Relaxed structures from a DFT study of these cases:
- an O vacancy with added 2 H near the interface of SiO2 on the polar faces of 4H-SiC (model 3)
- an O vacancy near the interface of SiO2 on the polar faces of 4H-SiC (model 3)

They can include metastable forms and reference structures, such as a clean host or a free molecule. Learned potentials proposed many of the starting structures, and made any amorphous part.

A periodic cell (C91H10O61Si119), relaxed in r2SCAN:
281
Lattice="11.0972 0 0 -0.4268 11.089 0 -0.2774 0.1456 26.3739" pbc="T T T"
C 4.122 4.501 0.596
C 3.275 7.488 0.575
C 0.041 0.056 0.732
C 8.032 0.792 0.658
C 5.031 1.529 0.686
C 1.962 2.187 0.738
C 10.132 3.016 0.712
C 7.133 3.768 0.659
C 1.157 5.225 0.73
C 6.313 6.712 0.746
C 5.508 9.648 0.661
C 9.299 5.971 0.772
C 0.336 8.177 0.776
C 8.512 8.986 0.807
C 2.418 10.413 0.827
Si 3.72 2.756 1.224
Si 9.774 1.267 1.258
Si 6.739 2.031 1.298
Si 0.73 3.501 1.32
Si 8.85 4.246 1.302
Si 5.851 4.985 1.293
Si 2.868 5.744 1.256
Si 8.031 7.207 1.329
Si 5.014 7.944 1.288
Si 4.192 10.888 1.271
Si -0.102 6.46 1.35
Si 2.033 8.661 1.361
Si 10.232 9.449 1.392
Si 7.175 10.187 1.355
Si 1.629 0.547 1.605
C 9.737 1.278 3.184
C 6.734 2.024 3.187
C 3.733 2.763 3.153
C 0.756 3.501 3.214
C 8.86 4.24 3.199
C 5.865 4.982 3.183
C 2.893 5.734 3.168
C -0.09 6.462 3.234
C 8.022 7.22 3.215
C 5.017 7.944 3.188
C 2.048 8.668 3.249
C 7.172 10.166 3.228
C 4.178 10.89 3.188
C 10.184 9.427 3.269
C 1.624 0.545 3.395
Si 6.311 0.301 3.841
Si 8.447 2.512 3.824
Si 5.447 3.257 3.813
Si 2.47 4.003 3.815
Si 10.573 4.738 3.845
Si 7.583 5.479 3.825
Si 4.593 6.219 3.824
Si 6.732 8.436 3.841
Si 3.356 1.05 3.873
Si 0.32 1.795 3.89
Si 1.617 6.946 3.86
Si 9.732 7.696 3.864
Si 3.752 9.171 3.853
Si 0.776 9.887 3.931
Si 8.886 10.655 3.859
C 6.317 0.297 5.739
C 8.45 2.514 5.724
C 5.461 3.256 5.719
C 2.483 4 5.719
C 10.584 4.74 5.739
C 7.587 5.481 5.721
C 4.602 6.221 5.724
C 6.736 8.435 5.741
C 3.349 1.046 5.759
C 0.336 1.788 5.769
C 1.622 6.951 5.754
C 9.729 7.691 5.753
C 3.754 9.177 5.752
C 0.773 9.9 5.803
C 8.881 10.649 5.752
Si 8.871 4.249 6.342
Si 5.881 4.986 6.348
Si 1.632 0.554 6.385
Si 9.727 1.286 6.371
Si 6.744 2.021 6.357
Si 3.761 2.771 6.366
Si 0.778 3.515 6.364
Si 2.902 5.722 6.366
Si -0.086 6.464 6.38
Si 8.02 7.202 6.365
Si 5.03 7.942 6.372
Si 2.053 8.67 6.402
Si 10.153 9.409 6.392
Si 7.174 10.157 6.377
Si 4.191 10.897 6.385
C 9.745 1.284 8.245
C 6.751 2.014 8.249
C 0.791 3.518 8.246
C 8.877 4.255 8.219
C 5.88 4.984 8.239
C 1.637 0.553 8.271
C 3.759 2.767 8.253
C 2.902 5.726 8.256
C -0.082 6.473 8.274
C 8.027 7.205 8.254
C 5.031 7.942 8.264
C 2.05 8.675 8.291
C 10.154 9.408 8.274
C 7.182 10.154 8.275
C 4.191 10.895 8.272
Si 10.169 3.026 8.83
Si 7.172 3.749 8.847
Si 8.054 0.792 8.901
Si 5.036 1.536 8.896
Si 2.059 2.281 8.906
Si 4.167 4.487 8.885
Si 1.198 5.242 8.897
Si 9.306 5.975 8.886
Si 6.321 6.713 8.873
Si 3.325 7.44 8.915
Si 0.339 8.197 8.935
Si 8.457 8.918 8.924
Si 5.474 9.665 8.906
Si 2.485 10.401 8.91
Si -0.5 11.13 8.879
C 10.183 3.051 10.678
C 7.17 3.747 10.716
C -0.475 11.11 10.746
C 8.097 0.794 10.816
C 5.04 1.535 10.794
C 2.055 2.285 10.823
C 4.151 4.485 10.777
C 1.191 5.257 10.796
C 9.312 5.972 10.783
C 6.322 6.714 10.753
C 3.316 7.435 10.821
C 8.463 8.905 10.845
C 5.485 9.665 10.802
C 2.493 10.398 10.806
C 0.336 8.213 10.858
Si 8.881 4.223 11.332
Si 5.876 4.982 11.309
Si 1.631 0.535 11.41
Si 9.876 1.339 11.365
Si 6.777 2.023 11.363
Si 0.748 3.54 11.39
Si -0.088 6.481 11.448
Si 5.035 7.926 11.4
Si 7.204 10.158 11.449
Si 4.196 10.89 11.418
Si 3.772 2.774 11.474
Si 2.878 5.706 11.463
Si 8.022 7.159 11.451
Si 2.057 8.687 11.474
Si 10.145 9.45 11.505
C 5.831 4.985 13.122
C 6.748 1.989 13.194
C 8.87 4.191 13.168
C 1.537 0.571 13.306
C 0.644 3.499 13.295
C 5.006 7.881 13.275
C 7.157 10.129 13.34
C 4.167 10.883 13.31
C 2.83 5.661 13.415
C -0.09 6.491 13.356
C 8.002 7.107 13.388
C 2.057 8.7 13.399
Si -0.03 1.723 13.46
C 3.763 2.773 13.457
C 10.106 9.491 13.486
Si 6.308 0.322 13.841
Si 3.301 1.023 13.926
Si 5.621 3.314 13.922
Si 10.47 4.767 13.868
Si 7.503 5.264 13.892
Si 4.594 6.128 13.86
Si 6.71 8.345 13.89
Si 2.336 3.892 14.031
Si 1.616 6.978 14.015
Si 9.696 7.687 14.012
Si 3.81 9.149 13.969
Si 0.766 9.957 14.012
Si 8.233 2.684 14.135
Si 8.738 10.608 14.288
C 9.604 1.383 14.587
C 7.077 3.817 15.181
O 6.451 0.481 15.465
O 10.102 4.943 15.473
O 4.766 5.901 15.476
H 9.713 7.67 15.493
O 6.582 8.195 15.512
O 3.347 0.817 15.552
O 4.108 9.089 15.618
H 9.815 1.439 15.662
O 2.025 3.681 15.66
O 1.687 7.145 15.663
O 0.964 10.098 15.656
O 8.32 10.26 15.867
H 7.037 3.874 16.263
Si 2.211 0.142 16.49
Si 5.412 8.669 16.529
Si 7.013 10.933 16.578
O 1.182 1.342 16.824
Si 1.368 2.943 16.988
Si 10.401 4.88 17.048
Si 4.607 5.975 17.071
Si 1.774 6.716 17.218
O -0.185 3.37 17.305
O 6.089 9.867 17.387
O 7.894 1.06 17.524
O 0.533 5.781 17.522
O 3.074 5.816 17.491
O 5.089 7.453 17.538
O 5.401 4.786 17.795
O 2.484 10.693 17.829
O 9.232 5.494 17.993
H 2.238 3.258 18.119
O 1.743 7.837 18.389
Si 7.567 1.637 18.976
O 6.999 3.149 18.954
Si 5.681 4.055 19.205
Si 9.556 6.241 19.425
O 10.447 7.613 19.416
Si 2.477 10.549 19.436
O 6.477 0.686 19.718
O 4.45 3.116 19.673
Si 0.847 8.182 19.714
O 8.954 1.62 19.81
O 3.772 9.643 19.852
O 1.091 9.791 19.87
O 8.116 6.669 20
O 2.97 0.936 20.122
O 10.344 5.118 20.314
O 5.951 5.183 20.328
O 5.794 7.843 20.463
Si 3.8 2.153 20.813
Si 6.707 6.544 20.769
Si 4.708 8.934 20.979
O 1.292 7.564 21.158
Si 6.236 0.58 21.327
Si 9.012 1.683 21.417
O 4.971 1.499 21.724
O 5.534 10.126 21.724
O 2.882 3.044 21.79
Si 10.307 4.491 21.805
O 9.374 3.177 21.873
O 10.106 0.656 22.001
O 7.566 1.206 22.008
O 3.733 8.155 21.993
O 2.782 5.694 22.093
Si 2.422 7.266 22.285
O 0.654 4.173 22.434
O 7.041 6.405 22.354
Si 2.258 4.263 22.639
O 9.586 5.59 22.72
O 8.739 9.633 23.249
Si 8.204 6.009 23.399
Si 9.5 11.053 23.443
O 2 7.593 23.853
O -0.124 11.023 24.103
O 2.669 4.206 24.221
O 8.638 7.273 24.289
Si 8.05 8.742 24.413
O 9.028 0.829 24.461
O 7.735 4.913 24.461
O 6.444 8.626 24.512
O 7.14 2.432 24.65
O 5.254 4.113 24.597
O 4.074 6.406 24.741
O 3.955 9.111 24.666
O 5.953 11.108 24.652
Si 3.163 7.732 25.037
Si 3.903 4.825 25.103
Si 7.588 0.994 25.181
Si 6.741 3.876 25.18
Si 5.376 9.679 25.18
Si 0.828 0.393 25.552
O 1.371 1.967 25.69
O 8.546 9.433 25.78
O 1.751 10.548 25.774
H 4.76 1.656 25.961
H 9.89 3.184 25.987
H 0.831 5.365 26.005
H 6.053 6.856 26.025
H 9.055 6.134 26.057
H 0.061 8.336 26.052

A periodic cell (C91H10O61Si119, charge -1, net moment 1 μB), relaxed in r2SCAN:
281
Lattice="11.0972 0 0 -0.4268 11.089 0 -0.2774 0.1456 26.3739" pbc="T T T"
C 4.116 4.502 0.595
C 3.267 7.49 0.578
C 0.032 0.058 0.738
C 8.025 0.794 0.662
C 5.023 1.531 0.689
C 1.953 2.189 0.743
C 10.124 3.017 0.719
C 7.129 3.771 0.666
C 1.149 5.226 0.735
C 6.307 6.714 0.749
C 5.502 9.65 0.666
C 9.292 5.972 0.782
C 0.327 8.178 0.782
C 8.504 8.989 0.812
C 2.409 10.415 0.83
Si 3.71 2.758 1.229
Si 9.766 1.269 1.269
Si 6.731 2.033 1.304
Si 0.721 3.503 1.331
Si 8.844 4.247 1.315
Si 5.844 4.987 1.298
Si 2.86 5.745 1.26
Si 8.024 7.209 1.336
Si 5.006 7.946 1.293
Si 4.183 10.89 1.276
Si -0.11 6.461 1.361
Si 2.023 8.662 1.367
Si 10.224 9.451 1.401
Si 7.168 10.189 1.363
Si 1.619 0.549 1.612
C 9.726 1.28 3.191
C 6.723 2.026 3.19
C 3.719 2.765 3.156
C 0.743 3.502 3.221
C 8.851 4.24 3.207
C 5.855 4.984 3.186
C 2.881 5.734 3.17
C -0.101 6.462 3.242
C 8.013 7.22 3.22
C 5.006 7.944 3.188
C 7.161 10.167 3.232
C 4.165 10.892 3.188
C 2.036 8.669 3.251
C 10.173 9.429 3.274
C 1.611 0.547 3.4
Si 6.297 0.302 3.845
Si 8.436 2.513 3.835
Si 5.433 3.259 3.818
Si 2.455 4.004 3.826
Si 7.573 5.478 3.835
Si 4.58 6.218 3.829
Si 6.72 8.436 3.845
Si 3.341 1.052 3.881
Si 0.307 1.796 3.904
Si 10.562 4.739 3.858
Si 1.607 6.947 3.868
Si 9.723 7.698 3.875
Si 3.74 9.172 3.857
Si 0.765 9.889 3.941
Si 8.876 10.656 3.87
C 6.3 0.298 5.735
C 8.435 2.514 5.73
C 5.441 3.258 5.714
C 2.461 4.001 5.728
C 10.57 4.741 5.749
C 7.577 5.477 5.728
C 4.586 6.219 5.723
C 6.721 8.431 5.736
C 3.74 9.177 5.749
C 3.33 1.048 5.763
C 0.319 1.79 5.779
C 1.61 6.952 5.757
C 9.719 7.696 5.761
C 0.761 9.903 5.809
C 8.868 10.651 5.758
Si 1.612 0.556 6.405
Si 9.712 1.288 6.389
Si 6.723 2.025 6.355
Si 3.741 2.775 6.375
Si 0.756 3.515 6.39
Si 8.862 4.244 6.363
Si 5.865 4.985 6.354
Si 2.886 5.722 6.378
Si -0.097 6.465 6.392
Si 8.008 7.202 6.37
Si 5.014 7.939 6.372
Si 2.041 8.672 6.41
Si 10.142 9.416 6.41
Si 7.156 10.153 6.373
Si 4.172 10.898 6.386
C 6.722 2.021 8.232
C 8.871 4.247 8.239
C 5.864 4.985 8.235
C 8.015 7.203 8.248
C 1.61 0.556 8.29
C 9.718 1.282 8.26
C 3.736 2.772 8.253
C 0.761 3.513 8.273
C 2.882 5.724 8.264
C -0.09 6.473 8.278
C 5.011 7.936 8.255
C 2.038 8.676 8.292
C 10.146 9.418 8.291
C 7.158 10.145 8.255
C 4.166 10.896 8.264
Si 10.996 0.055 8.929
Si 8.009 0.788 8.879
Si 5.01 1.54 8.89
Si 2.04 2.284 8.929
Si 10.147 3.005 8.895
Si 7.158 3.752 8.851
Si 4.153 4.489 8.896
Si 1.18 5.236 8.924
Si 9.298 5.976 8.893
Si 6.309 6.713 8.873
Si 3.308 7.439 8.925
Si 0.331 8.196 8.945
Si 8.444 8.918 8.921
Si 5.447 9.66 8.89
Si 2.461 10.404 8.921
C 8.005 0.779 10.746
C 7.16 3.756 10.71
C 6.316 6.718 10.743
C -0.102 0.059 10.817
C 5.004 1.54 10.773
C 2.042 2.29 10.832
C 10.147 2.996 10.771
C 4.144 4.49 10.782
C 1.175 5.236 10.82
C 9.314 5.978 10.773
C 3.301 7.433 10.827
C 8.455 8.91 10.822
C 5.446 9.654 10.769
C 2.461 10.406 10.81
C 0.339 8.208 10.856
Si 6.734 2.033 11.341
Si 5.874 4.988 11.318
Si 1.605 0.558 11.443
Si 9.684 1.285 11.448
Si 0.733 3.51 11.447
Si 8.87 4.24 11.358
Si 8.024 7.165 11.441
Si 5.026 7.924 11.394
Si 7.159 10.149 11.394
Si 4.176 10.896 11.404
Si 3.759 2.78 11.485
Si 2.871 5.702 11.481
Si -0.09 6.478 11.464
Si 2.054 8.695 11.49
Si 10.15 9.441 11.504
C 5.847 5.004 13.121
C 6.726 2.02 13.151
C 8.889 4.263 13.173
C 1.62 0.579 13.319
C 9.648 1.28 13.32
C 0.705 3.522 13.341
C 8.025 7.131 13.348
C 5.03 7.898 13.264
C 7.142 10.126 13.262
C 4.193 10.889 13.284
C 3.78 2.787 13.445
C 2.862 5.685 13.433
C -0.065 6.497 13.367
C 2.087 8.716 13.425
C 10.155 9.457 13.455
Si 6.327 0.351 13.784
Si 6.749 8.37 13.835
Si 3.359 1.031 13.917
Si 0.245 1.779 13.892
Si 5.645 3.334 13.942
Si 10.497 4.774 13.888
Si 7.514 5.283 13.928
Si 4.63 6.155 13.859
Si 8.303 2.66 14.022
Si 1.637 6.993 14.025
Si 9.71 7.691 13.998
Si 3.86 9.171 13.972
Si 0.8 9.981 14.032
Si 8.792 10.68 13.975
Si 2.394 3.921 14.057
C 7.07 3.843 15.157
O 6.418 0.518 15.41
H 0.162 1.754 15.357
O 3.399 0.84 15.546
O 10.186 4.962 15.503
O 4.804 6.007 15.482
H 9.7 7.677 15.482
O 6.718 8.276 15.463
O 4.229 9.143 15.613
O 8.478 10.696 15.623
O 2.128 3.685 15.699
O 1.709 7.172 15.675
O 0.979 10.196 15.683
H 7.129 3.793 16.237
Si 7.13 11.115 16.441
Si 2.318 0.164 16.537
Si 5.573 8.767 16.494
Si 1.503 3.008 17.08
Si 10.493 4.874 17.068
Si 4.713 6.093 17.075
O 1.476 1.39 17.161
Si 1.831 6.757 17.229
O 6.339 9.958 17.294
O -0.078 3.374 17.352
O 7.915 1.214 17.464
O 3.187 5.959 17.531
O 5.257 7.558 17.525
O 0.63 5.776 17.556
O 5.485 4.887 17.81
O 2.637 10.579 17.8
O 9.32 5.498 18.012
H 2.322 3.511 18.178
O 1.752 7.887 18.389
Si 7.601 1.688 18.946
O 7.042 3.204 19.005
Si 5.721 4.116 19.201
Si 9.608 6.258 19.434
O 10.475 7.647 19.442
Si 2.542 10.548 19.407
O 4.482 3.166 19.636
O 6.52 0.711 19.682
Si 0.875 8.229 19.714
O 8.986 1.628 19.789
O 3.811 9.639 19.89
O 1.132 9.838 19.86
O 8.157 6.661 20.005
O 3.034 0.957 20.051
O 10.4 5.158 20.349
O 5.963 5.215 20.363
O 5.858 7.873 20.494
Si 3.837 2.183 20.757
Si 6.753 6.559 20.783
Si 4.757 8.947 21.007
O 1.34 7.617 21.158
Si 6.267 0.608 21.289
Si 9.036 1.698 21.394
O 5.002 1.53 21.678
O 2.912 3.059 21.748
O 5.573 10.161 21.727
Si 10.342 4.498 21.82
O 9.401 3.19 21.857
O 10.114 0.664 22
O 7.588 1.236 21.988
O 3.792 8.149 22.023
O 2.789 5.708 22.088
Si 2.456 7.285 22.284
O 0.685 4.152 22.443
O 7.095 6.414 22.367
Si 2.288 4.263 22.619
O 9.633 5.579 22.768
O 8.736 9.64 23.252
Si 8.243 6.01 23.421
Si 9.495 11.063 23.441
O 2.01 7.605 23.849
O -0.131 11.027 24.108
O 2.7 4.196 24.202
O 8.659 7.284 24.308
Si 8.052 8.747 24.418
O 9.024 0.837 24.46
O 7.758 4.917 24.48
O 6.446 8.625 24.515
O 5.272 4.136 24.6
O 7.137 2.436 24.656
O 4.072 6.411 24.746
O 3.956 9.117 24.675
O 5.954 11.11 24.657
Si 3.162 7.738 25.042
Si 3.911 4.829 25.103
Si 7.586 0.998 25.186
Si 6.752 3.884 25.19
Si 5.379 9.681 25.187
Si 0.817 0.396 25.558
O 1.359 1.971 25.694
O 8.536 9.445 25.785
O 1.741 10.552 25.777
H 4.753 1.66 25.964
H 9.881 3.186 25.995
H 0.818 5.365 26.01
H 6.048 6.858 26.027
H 9.051 6.131 26.067
H 0.049 8.335 26.058

A periodic cell (C91H10O61Si119, charge +1, net moment 1 μB), relaxed in r2SCAN:
281
Lattice="11.0972 0 0 -0.4268 11.089 0 -0.2774 0.1456 26.3739" pbc="T T T"
C 4.12 4.5 0.596
C 3.271 7.488 0.58
C 0.037 0.056 0.739
C 8.03 0.791 0.661
C 5.028 1.529 0.69
C 1.958 2.187 0.744
C 10.128 3.015 0.719
C 7.133 3.769 0.663
C 1.152 5.224 0.736
C 5.505 9.649 0.666
C 9.296 5.97 0.782
C 6.31 6.713 0.75
C 0.331 8.176 0.783
C 8.508 8.986 0.812
C 2.413 10.414 0.833
Si 3.715 2.756 1.224
Si 9.77 1.266 1.262
Si 6.737 2.031 1.296
Si 0.725 3.501 1.324
Si 8.847 4.245 1.307
Si 5.848 4.985 1.291
Si 2.864 5.743 1.254
Si 8.027 7.207 1.332
Si 5.01 7.944 1.288
Si 4.188 10.888 1.271
Si -0.107 6.459 1.355
Si 2.027 8.661 1.363
Si 10.227 9.45 1.395
Si 7.171 10.187 1.357
Si 1.623 0.547 1.61
C 9.73 1.278 3.193
C 6.729 2.024 3.191
C 3.724 2.763 3.159
C 0.748 3.5 3.223
C 8.855 4.238 3.208
C 5.86 4.982 3.187
C 2.885 5.732 3.171
C -0.097 6.461 3.244
C 8.017 7.218 3.223
C 5.011 7.943 3.19
C 7.166 10.165 3.233
C 4.17 10.891 3.192
C 2.04 8.668 3.254
C 10.177 9.428 3.277
C 1.615 0.546 3.403
Si 6.303 0.301 3.837
Si 8.441 2.511 3.826
Si 5.439 3.257 3.809
Si 2.46 4.002 3.817
Si 10.566 4.737 3.849
Si 7.578 5.476 3.826
Si 4.585 6.217 3.82
Si 6.725 8.435 3.838
Si 3.745 9.171 3.849
Si 3.345 1.05 3.875
Si 0.312 1.795 3.896
Si 1.612 6.945 3.86
Si 9.727 7.698 3.868
Si 0.769 9.888 3.934
Si 8.88 10.655 3.862
C 6.306 0.296 5.738
C 8.441 2.512 5.734
C 5.448 3.255 5.718
C 2.467 3.999 5.729
C 7.583 5.475 5.73
C 4.592 6.217 5.723
C 6.727 8.431 5.739
C 3.333 1.045 5.768
C 0.324 1.788 5.784
C 10.576 4.739 5.751
C 1.616 6.95 5.758
C 9.724 7.696 5.766
C 3.745 9.174 5.75
C 0.765 9.902 5.814
C 8.873 10.65 5.763
Si 6.73 2.021 6.346
Si 5.871 4.984 6.341
Si 1.616 0.553 6.396
Si 9.717 1.286 6.377
Si 3.747 2.773 6.362
Si 0.762 3.515 6.377
Si 8.869 4.243 6.351
Si 2.893 5.721 6.365
Si -0.09 6.465 6.379
Si 8.013 7.201 6.359
Si 5.02 7.937 6.361
Si 2.047 8.669 6.398
Si 10.148 9.417 6.403
Si 7.161 10.152 6.365
Si 4.177 10.894 6.374
C 6.731 2.016 8.242
C 8.879 4.245 8.244
C 5.87 4.984 8.235
C 8.02 7.202 8.249
C 1.613 0.553 8.303
C 9.725 1.282 8.267
C 3.742 2.77 8.252
C 0.768 3.513 8.278
C 2.891 5.722 8.262
C -0.084 6.474 8.277
C 5.019 7.934 8.257
C 2.043 8.673 8.293
C 10.151 9.422 8.304
C 7.166 10.146 8.267
C 4.172 10.891 8.263
Si 7.161 3.753 8.835
Si 10.997 0.058 8.924
Si 8.022 0.785 8.872
Si 5.012 1.534 8.871
Si 2.05 2.284 8.914
Si 10.155 3.005 8.874
Si 4.16 4.488 8.882
Si 1.189 5.24 8.905
Si 9.305 5.979 8.876
Si 6.314 6.712 8.863
Si 3.316 7.437 8.911
Si 0.338 8.196 8.934
Si 8.448 8.913 8.914
Si 5.452 9.657 8.882
Si 2.47 10.398 8.907
C 7.164 3.754 10.704
C 6.322 6.715 10.746
C 8.029 0.776 10.778
C 5.005 1.532 10.763
C 2.053 2.289 10.837
C 10.161 2.998 10.78
C 4.15 4.487 10.783
C 1.184 5.244 10.813
C 9.321 5.98 10.767
C 3.309 7.431 10.824
C 8.459 8.902 10.833
C 5.455 9.652 10.773
C 2.47 10.399 10.807
C -0.102 0.065 10.864
C 0.343 8.212 10.857
Si 6.726 2.029 11.296
Si 8.873 4.251 11.314
Si 5.876 4.988 11.307
Si 1.631 0.553 11.422
Si 9.709 1.306 11.41
Si 0.757 3.525 11.416
Si -0.082 6.482 11.45
Si 8.025 7.156 11.433
Si 5.029 7.919 11.389
Si 7.164 10.13 11.394
Si 4.183 10.888 11.394
Si 3.771 2.779 11.47
Si 2.882 5.705 11.47
Si 2.06 8.687 11.479
Si 10.148 9.426 11.506
C 6.707 2.004 13.111
C 8.895 4.254 13.137
C 5.852 4.995 13.125
C 1.654 0.549 13.31
C 0.725 3.555 13.322
C 5.029 7.886 13.267
C 7.139 10.104 13.271
C 4.205 10.879 13.284
C 2.872 5.687 13.433
C -0.061 6.493 13.36
C 8.027 7.112 13.368
C 2.089 8.706 13.412
C 9.593 1.301 13.543
C 3.791 2.782 13.464
C 10.15 9.451 13.463
Si 6.33 0.332 13.789
Si 0.438 1.826 13.847
Si 3.395 1.016 13.939
Si 8.216 2.711 13.903
Si 5.63 3.317 13.9
Si 10.495 4.79 13.885
Si 7.526 5.285 13.887
Si 4.633 6.15 13.87
Si 6.732 8.344 13.854
Si 1.644 6.989 14.032
Si 9.718 7.673 14.014
Si 3.856 9.156 13.974
Si 0.806 9.945 14.034
Si 8.754 10.578 14.042
Si 2.421 3.948 14.07
H 10.074 1.489 14.625
C 7.132 3.765 15.13
O 6.471 0.555 15.401
O 10.12 4.954 15.478
O 4.848 5.949 15.481
H 9.715 7.67 15.495
O 6.7 8.263 15.479
O 3.406 0.805 15.556
O 4.213 9.132 15.61
O 2.104 3.695 15.687
O 1.707 7.171 15.672
O 0.983 10.142 15.667
O 8.46 10.628 15.675
H 7.131 3.768 16.216
Si 2.281 0.145 16.522
Si 5.541 8.741 16.509
Si 7.106 11.089 16.489
O 1.317 1.366 16.939
Si 1.427 2.979 17.034
Si 10.449 4.879 17.055
Si 4.704 6.051 17.082
Si 1.82 6.736 17.231
O -0.154 3.356 17.27
O 6.277 9.949 17.302
O 7.929 1.196 17.473
O 0.625 5.732 17.506
O 3.168 5.912 17.493
O 5.223 7.527 17.521
O 5.482 4.847 17.797
O 2.565 10.634 17.822
O 9.293 5.518 17.989
H 2.253 3.38 18.166
O 1.742 7.853 18.392
Si 7.609 1.682 18.967
O 7.04 3.193 18.987
Si 5.713 4.092 19.21
Si 9.578 6.254 19.438
O 10.462 7.629 19.423
Si 2.514 10.55 19.438
O 4.47 3.142 19.625
O 6.527 0.699 19.678
Si 0.86 8.204 19.726
O 8.998 1.632 19.794
O 3.801 9.646 19.866
O 1.115 9.813 19.864
O 8.126 6.662 19.989
O 3 0.958 20.074
O 10.368 5.132 20.319
O 5.948 5.204 20.352
O 5.821 7.857 20.479
Si 3.826 2.178 20.772
Si 6.728 6.554 20.785
Si 4.737 8.946 20.999
O 1.315 7.586 21.161
Si 6.268 0.598 21.291
Si 9.044 1.691 21.406
O 5.001 1.52 21.671
O 5.567 10.15 21.714
O 2.913 3.066 21.754
Si 10.335 4.498 21.81
O 9.406 3.182 21.866
O 10.118 0.65 21.999
O 7.589 1.23 21.982
O 3.757 8.171 22.011
O 2.803 5.711 22.09
Si 2.442 7.28 22.291
O 0.685 4.176 22.424
O 7.076 6.414 22.363
Si 2.287 4.272 22.623
O 9.617 5.594 22.732
O 8.74 9.631 23.253
Si 8.234 6.009 23.412
Si 9.501 11.051 23.442
O 2.004 7.6 23.855
O -0.125 11.02 24.108
O 2.692 4.201 24.206
O 8.652 7.274 24.308
Si 8.054 8.741 24.419
O 9.027 0.83 24.458
O 7.763 4.906 24.466
O 6.447 8.622 24.518
O 5.271 4.132 24.599
O 7.137 2.43 24.654
O 4.074 6.412 24.748
O 3.955 9.115 24.675
O 5.955 11.107 24.655
Si 3.162 7.736 25.041
Si 3.911 4.828 25.099
Si 7.59 0.993 25.18
Si 6.754 3.88 25.18
Si 5.379 9.678 25.182
Si 0.824 0.394 25.555
O 1.365 1.968 25.697
O 8.543 9.438 25.787
O 1.746 10.548 25.782
H 4.757 1.658 25.965
H 9.885 3.184 25.994
H 0.822 5.363 26.011
H 6.053 6.858 26.029
H 9.053 6.131 26.066
H 0.053 8.334 26.059
